DFT results

With r2SCAN+rVV10, we obtain for the SnSSe/ZrSe2 heterobilayer, SnSSe top layer (Se-Sn-S from below) offset by 5/6 of the cell's long diagonal from AbC CaB stacking (sites lettered from the bottom, anions upper-case, strained to a shared lattice, AbC AbC at 1/3) (remark: not checked against measurements) a ΔE relative to AbC AbC stacking of 53.52 meV per unit cell, a vdW gap d_vdW (atomic plane to atomic plane) of 3.505 Å and an electrostatic potential step Δφ across the slab (vacuum above minus below) of -237.5 mV.
Calculations on an O atom (bonded to 1 Ga and 3 Zn; 3.00 Å from the defect) at interstitial H (charge -1; as a hydroxyl; nearest metals Zn at 2.3 Å, Zn at 2.5 Å, Zn at 2.5 Å, Zn at 2.6 Å and Zn at 2.9 Å) in amorphous oxide with a metal composition of In:Ga:Zn = 1:1:4 with DFT (r2SCAN) (remark: such values missed their lab check; a learned potential made the glass; metals trap two of the electrons, and in HSE06 such forms are almost never as stable as charge +1; includes a lasting rearrangement of the glass) yield a ¹⁷O C_Q of 2.85 MHz and a ηQ of 0.51.
Calculations on cleavage through a sheet of Mg on Ir sites in the (111) plane of Ir [Fm-3m] (1 Mg per 4 primitive in-plane unit cells (planar density 3.91 × 10¹⁴ cm⁻²), electrically neutral cell, cleaved between layers initially 2.22 Å apart, Mg on the relaxed fracture surface) with DFT (r2SCAN) yield a work function Φ (of the face with Mg) of 4.87 eV.
Calculations on a lone Pt atom adsorbed on Ti(0001) with both in-plane lattice constants expanded by 3% with transition-state theory on PBEsol (remark: not checked against measurements; the prefactor is assumed, and may be tenfold off) yield a hopping rate per path in the easiest direction at 25 °C of 1.1e+08 s⁻¹, a hopping rate per path in the easiest direction at 100 °C of 1.2e+09 s⁻¹, a hopping rate per path in the easiest direction at 250 °C of 2.1e+10 s⁻¹ and a hopping rate per path in the easiest direction at 400 °C of 1.1e+11 s⁻¹.
With TASK on r2SCAN geometries, we obtain for cubic SrTiO3 (Pm-3m) with W on 6.25% of the Ti sites (1.0×10²¹ cm⁻³) (periodic array of neutral dopants, at the undoped r2SCAN lattice, no spin-orbit coupling) (remark: not checked against measurements) a calculated band gap Eg of the undoped host of 2.707 eV.
Calculations on the Cu_i defect in tetragonal rutile SnO2 (q = +2, 1 unpaired spin, defect density 1e20 cm⁻³, without phonon-carrier scattering) with r2SCAN + T-matrix and Boltzmann transport (remark: this method missed its lab check on dopants that give free carriers; the defect's scattering is probably a little low; leaves out scattering by the defect's spin or reorientation) yield a phonon thermal conductivity normal to the c-axis at 300 K of 25.6 W/m·K and a c-axis lattice thermal conductivity κL at 300 K of 38.2 W/m·K.
With DFT (r2SCAN), we obtain for interstitial F next to interstitial F in wurtzite GaN [P63mc] (charge -1, Cs symmetry, further mode above the host's phonon bands: the highest of 3, largest on an N with 4 Ga as neighbours) a harm. freq. of 775 1/cm.
With r2SCAN on HSE06 geometries, we obtain for the V_N–Si_B complex in c-BN (charge -1, spin 1/2, about C1 symmetry, nucleus: B with 3 N at 1.54 to 1.56 Å and 1 Si at 2.14 Å, with the most spin) (remark: in a test radical the isotropic part was over 25% off the all-electron value) an isotropic component of the boron-11 hyperfine interaction of 212 MHz and a dipolar hyperfine coupling T of ¹¹B (A∥ = a_iso + 2T) of 29.6 MHz.
Calculations on SiH2Cl* dissociation to SiHCl* and H* on C54-phase TiSi2(131) with mixed Si/Ti termination (indexed with a < b < c) with harmonic transition-state theory on r2SCAN+rVV10//rev-vdW-DF2 (remark: the same calculation in rev-vdW-DF2 missed its lab check on barriers) yield a log10 kf(200 °C) in s⁻¹ of 9.8, a log10 kf(300 °C) in s⁻¹ of 10.4, a log10 kf(400 °C) in s⁻¹ of 10.9 and a common logarithm of the rate constant of the back reaction in s⁻¹ per site, at 300 °C and unit coverages of 7.7.
Calculations on the Li_Ag defect in Ag [Fm-3m] with optB86b-vdW on r2SCAN geometries (remark: not checked against measurements) yield a solution energy of Li relative to bulk Li of -0.53 eV.
With r2SCAN+rVV10 with HSE06 band edges, we obtain for the Ag_Cd defect in Mg3CdTe4 [P-43m] (ordered phase of the alloy, optimal growth conditions for incorporation, chemical potentials of -0.08 eV (Ag) and -0.94 eV (Cd) relative to their elemental references) (remark: not checked against measurements) an energy of formation for net charge +2 with the electron chemical potential at the VBM of 1.50 eV, an energy of formation for net charge -1 with the electron chemical potential at the VBM of 1.78 eV and a formation energy (EF = Eg/2) of 0.41 eV.
With RPBE ΔSCF on r2SCAN+rVV10 geometries, we obtain for a C atom (bonded to 3 H and C; one of 6 alike) of intact adsorbed Mo(NtBu)2(NMe2)2 on uncovered (110) face of molybdenum (areal coverage of 0.65 per square nanometer) (remark: its lab check passed, but had no case like this; at best metastable, as a reacted form is lower) a C 1s core-level binding energy relative to EF (calibrated against one experimental peak) of 284.69 eV.